{"formula": "amorphous oxide of In and Ga in the atomic ratio 1:5", "case": "Ga atom (bonded to 4 O; to 5 O without the defect; 3.92 Å from the defect) at an O vacancy holding one H (charge -1; as H on metal; the missing O was bonded to 3 Ga; nearest metals Ga at 1.8 Å, Ga at 1.8 Å, Ga at 2.6 Å, Ga at 3.4 Å and Ga at 3.5 Å)", "xc": "LAK on r²SCAN geometries", "remark": "such values missed their lab check; a learned potential made the glass; metals trap two of the electrons, and in HSE06 such forms are almost never as stable as charge +1; includes a lasting rearrangement of the glass", "⁷¹Ga QCC (C_Q) [MHz]": -25.0}